Calculated properties

[PBE] KHgCl3 (#221): density of states within about 0.2 eV of the Fermi level = 0.089 states/eV per atom